Calculated properties

crystal	space group	functional	result
B2NP	Cm, monoclinic	DFT (LDA)	mean N–neighbor distance (4 nearest neighbors) 1.662 angstrom; mean P–neighbor distance (4 nearest neighbors) 1.878 angstrom
Ga3AlAs2N2	Pm	DFT-PBEsol	mean N–neighbor distance (4 nearest neighbors) 1.999 angstrom; mean As–neighbor distance (4 nearest neighbors) 2.413 angstrom
InGa2AlAs2N2	Cm	DFT-r2SCAN	mean N–neighbor distance (4 nearest neighbors) 2.107 angstrom; mean As–neighbor distance (4 nearest neighbors) 2.408 angstrom
AlAs3Ga2InN	Cm, monoclinic	DFT-r2SCAN	mean N–neighbor distance (4 nearest neighbors) 2.134 angstrom; mean As–neighbor distance (4 nearest neighbors) 2.468 angstrom
C4NNb4	Cm, monoclinic	DFT-PBEsol	mean N–neighbor distance (4 nearest neighbors) 2.170 angstrom; mean C–neighbor distance (4 nearest neighbors) 2.172 angstrom